HSE06+D3(BJ) predicts that substitutional arsenic on the antimony site in rhombohedral SrCdSbBr [R-3m] (1 out of 8) has a calculated gap between filled and empty levels of 1.017 eV.
PBEsol gives Fe substituting for Mo in MgMoN2 [P63/mmc] (1 in 8) a calculated gap between filled and empty levels of 0.000 eV.
HISS gives substitutional silicon on the phosphorus site (site 1 of 2) in monoclinic ordered MgSnP1.5As0.5 [C2] (1 out of 12) a calculated gap between filled and empty levels of 0.936 eV, a net spin moment of the cell of 1 μB and a largest spin moment on one atom of 0.373 μB.
HSE06 predicts that B substituting for C (site 4 of 4) in Ta7NbC4 [P3m1] (8.33% B) has a calculated gap between filled and empty levels of 0.000 eV.
LDA gives As substituting for Se (next to 2 Hg and 2 Zn) in HgZn2SSe2 [Cm] (1 in 12) a calculated gap between filled and empty levels of 0.000 eV.
LDA gives substitutional nitrogen on the oxygen site (site 2 of 2) in rhombohedral MgIn2GeO6 [R3] (1 out of 24) a calculated gap between filled and empty levels of 0.405 eV.
BLYP predicts that substitutional manganese on the molybdenum site in hexagonal RbMo3S3 [P63/m] (8.33% Mn doping) (remark: doubtful: the moment doesn't fit the electron count, so bands are partly filled on this k-mesh) has a calculated gap between filled and empty levels of 0.000 eV.
SCAN gives a neutral aluminum-on-arsenic antisite (next to 1 Al and 3 In) in orthorhombic In4Al3As7 [Imm2] (supercell size: 28 atoms) a calculated gap between filled and empty levels of 0.000 eV.
DD-RSH-CAM predicts that Cu substituting for Mg in Mg2AgAlS4 [I-42m] (1 in 10) has a calculated gap between filled and empty levels of 4.183 eV, a net spin moment of the cell of 1 μB and a largest spin moment on one atom of 0.882 μB.
r²SCAN0 predicts that Er substituting for Ti (6-fold site) in TiO2(B) [C2/m] (1 in 12) has a calculated gap between filled and empty levels of 3.286 eV, a net spin moment of the cell of 4 μB and a largest spin moment on one atom of 3.640 μB.
N12 predicts that a neutral indium monovacancy (site 2 of 3) in orthorhombic In3Ga3As4Sb2 [Pmm2] (supercell size: 24 atoms) has a calculated gap between filled and empty levels of 0.000 eV.
HSE06 gives substitutional iron on the nickel site in trigonal ScNi2B [P3212] (1 out of 18) (remark: doubtful: the cell isn't fully relaxed) a calculated gap between filled and empty levels of 0.000 eV.
r2SCAN gives substitutional zinc on the gallium site in orthorhombic ZrAuGa [Pnma] (1 out of 8) a calculated gap between filled and empty levels of 0.000 eV.
HSE06 predicts that a neutral native platinum interstitial in tetragonal PtSe [P42/m] (supercell size: 32 atoms) has a calculated gap between filled and empty levels of 0.073 eV.
HSE06 predicts that substitutional titanium on the calcium site in cubic CaSiO3 perovskite [Pm-3m] (1 out of 8) has a calculated gap between filled and empty levels of 3.014 eV, a net spin moment of the cell of 2 μB and a largest spin moment on one atom of 1.717 μB.
r²SCAN+SOC gives Co substituting for Pt in half-Heusler LuPtSb [F-43m] (1 in 8) a calculated gap between filled and empty levels of 0.000 eV.
r²SCAN+rVV10 predicts that substitutional tin on the thallium site in tetragonal KTlTe2 [I4/mcm] (1 out of 8) has a calculated gap between filled and empty levels of 0.000 eV.
HSE06 gives substitutional scandium on the tellurium site (3-fold site) in rhombohedral GeAs2Te4 [R-3m] (1 out of 16) a calculated gap between filled and empty levels of 0.000 eV.
PBEsol gives a neutral copper interstitial in trigonal BaInVF6 [P3m1] (supercell size: 27 atoms) a calculated gap between filled and empty levels of 0.028 eV.
HSE06 predicts that substitutional europium on the lanthanum site (6-fold site) in weberite-type La3NbO7 [Pnma] (1 out of 12) has a calculated gap between filled and empty levels of 3.333 eV, a net spin moment of the cell of 6 μB and a largest spin moment on one atom of 5.983 μB.
RS-DDH gives a neutral manganese monovacancy in cotunnite-type MnF2 (supercell size: 24 atoms) (remark: not the ground state) a calculated gap between filled and empty levels of 3.386 eV, a net spin moment of the cell of 33 μB and a largest spin moment on one atom of 4.438 μB.
GAM predicts that a neutral germanium monovacancy (next to 2 Ge and 2 Si) in rhombohedral ordered Si0.5Ge0.5 [R3] (supercell size: 32 atoms) has a calculated gap between filled and empty levels of 0.000 eV.
mBEEF gives substitutional aluminum on the silicon site (site 4 of 4) in rhombohedral Ti3Si4C7 [R3m] (25% Al doping) a calculated gap between filled and empty levels of 0.000 eV.
HSE06 predicts that monoclinic SrMnF5 [C2/c] (remark: not the ground state) has a calculated gap between filled and empty levels of 3.318 eV and a largest spin moment on one atom of 3.445 μB.